Computed values

| formula | system | theory | remark | average M–O_2c bond length on the positive polar face [Å] | average net atomic charge (Bader) of oxygen with 2 cation neighbors at the polarization's positive face [e] | average M–O_3c bond length on the positive polar face [Å] | average net atomic charge (Bader) of oxygen with 3 cation neighbors at the polarization's positive face [e] |
|---|---|---|---|---|---|---|---|
| a free-standing (011) film of 6 cation layers cut from polar orthorhombic (Pca21) ZrO2 | polar axis c, bare | r2SCAN+rVV10 | not checked against measurements; it may have no barrier to the lower form; only metastable | 2.01 | -1.26 | 2.16 | -1.34 |